O-terminated TiN(111) with 1 ML O on the sites of the next N layer and H on 1/3 of the O atoms, reaction Ru(PhEt)(Et-chd) → C16H21Ru* + H* (by C-H scission; Ru(PhEt)(Et-chd) = (1-ethyl-1,4-cyclohexadiene)(ethylbenzene)ruthenium), 0.93 nm² cell, gas at 10 Pa | transition-state theory on r²SCAN+rVV10 (remark: this method missed its lab check on sticking probabilities; crowded by its periodic images; the product can fall back, so it assumes a further step that takes 1 s; with estimated vibrations) | common logarithm of the net per-site reaction rate in s⁻¹ at 150 °C, competition from other reactions ignored -33.0 | common logarithm of the net per-site reaction rate in s⁻¹ at 250 °C, competition from other reactions ignored -29.1 | common logarithm of the net per-site reaction rate in s⁻¹ at 350 °C, competition from other reactions ignored -27.2 | common logarithm of the net per-site reaction rate in s⁻¹ at 450 °C, competition from other reactions ignored -25.8
non-crystalline HfO₂ with 6.7 surface OH groups per square nanometer, reaction O-H* + HfCl4 → O-HfCl3* + HCl at a full inhibitor layer of CF3C2H4SH (bound by CF3C2H4SH + OH* → C3H4SF3* + H2O; 3.3 per nm²), 1.19 nm² cell, gas at 10 Pa | transition-state theory on optB88-vdW//r²SCAN+rVV10 (remark: not checked against measurements; an unconfirmed saddle; one patch of a glass that a learned potential made; with estimated vibrations) | log10 of the first-order rate constant for reaction of the adsorbed species, in s⁻¹, at 250 °C 7.3 | log10(k_rev/s⁻¹) at 250 °C 10.4 | log10 of the reaction probability at 250 °C -0.1
non-crystalline SiO₂ with 4.1 surface OH groups per square nanometer, reaction O-H* + Ru(tmm)(CO)3 → O-Ru(CO)3(tmm·H)* (Ru(tmm)(CO)3 = tricarbonyl(trimethylenemethane)ruthenium) at a full inhibitor layer of phenylphosphonic acid (bound by PhPO3H2 + OH* → PC6H6O3* + H2O; 3.4 per nm²), less one molecule per cell,, 1.45 nm² cell | r²SCAN+rVV10 (remark: not checked against measurements; one patch of a glass that a learned potential made; the slab has a lower form) | saddle-point energy relative to the isolated reactants 0.80 eV | activation barrier from the adsorbed state 1.61 eV | E_TS(inhibited) − E_TS(uninhibited), each at its best site 0.64 eV | final-state energy with products adsorbed, relative to reactants at infinite separation -0.03 eV
bare Ru(0001) surface, reaction [C4H9S]* + TiBr4 → Br* + [C4H9S]TiBr3 at a full inhibitor layer of butanethiol (bound by BuSH → C4H9S* + ½ H2; 5.7 per nm²), less one molecule per cell,, 1.57 nm² cell, gas at 10 Pa | transition-state theory on r²SCAN+rVV10 (remark: not checked against measurements; from a constrained structure, not a true saddle; the adsorbed precursor is ionized, so this holds only at about one per cell; the products lie above the transition state; the separated products may be too high; the top may be a constrained point on the way into the layer; with estimated vibrations) | common logarithm of the net per-site reaction rate in s⁻¹ at 250 °C, competition from other reactions ignored -3.1 | common logarithm of the net per-site reaction rate in s⁻¹ at 400 °C, competition from other reactions ignored -1.2 | common logarithm of the net per-site reaction rate in s⁻¹ at 550 °C, competition from other reactions ignored 0.0
bare W(110) surface, reaction MoF6 → MoF5* + F* at a full inhibitor layer of (dimethylamino)trimethylsilane (bound by SiMe3(NMe2) → SiC5H14N* + ½ H2; 2.0 per nm²), 1.48 nm² cell | r²SCAN+rVV10 (remark: an unconfirmed saddle; the inhibitors move aside, over an unknown barrier) | Bader partial charge on the reacting W atom in the transition-state structure 0.48 e | Bader partial charge on the reacting Mo atom in the transition-state structure 1.80 e | Bader partial charge on the reacting F atom in the transition-state structure -0.73 e
bare Cu(100) surface, reaction Ru(tmm)(CO)3 → C7H5O3Ru* + H* (by C-H scission; Ru(tmm)(CO)3 = tricarbonyl(trimethylenemethane)ruthenium), 1.01 nm² cell | optB88-vdW//r²SCAN+rVV10 (remark: not checked against measurements) | final-state energy with products adsorbed, relative to reactants at infinite separation 0.01 eV